Computed values

Crystal & System & Functional & Remark & Initial-state Zn 1s binding-energy shift (relative to its element's mean in the defect-free film) [eV] & Initial-state Zn 1s binding-energy shift (relative to the same atom without the defect) [eV] \\
\hline
reduced-density amorphous InGaZnO4 (ρ = 5.53 g cm⁻³) & Zn atom (bonded to 4 O; 2.48 Å from the defect) at interstitial H (charge -1; as a hydroxyl; nearest metals Zn at 2.5 Å, Zn at 2.5 Å, Zn at 2.7 Å, Zn at 3.2 Å and Zn at 3.6 Å) & DFT (r2SCAN) & not checked against measurements; a learned potential made the glass; it may ionize in a larger cell; metals trap two of the electrons, and in HSE06 such forms are almost never as stable as charge +1; includes a lasting rearrangement of the glass; without the cell's charged background, about 0.2 eV higher per unit of positive charge; with the core hole its sign may differ & -0.15 & 0.17 \\
a-In-Zn-O (cation ratio In:Zn = 1:3) & Zn atom (bonded to 4 O; 3.03 Å from the defect) at an O vacancy holding one H (charge +1; as H on metal; the missing O was bonded to 2 In and 2 Zn; nearest metals Zn at 1.8 Å, Zn at 2.3 Å, In at 2.5 Å, In at 2.6 Å and Zn at 2.8 Å) & DFT (r2SCAN) & not checked against measurements; a learned potential made the glass; without the cell's charged background, about 0.2 eV higher per unit of positive charge; with the core hole its sign may differ & -0.23 & -0.03 \\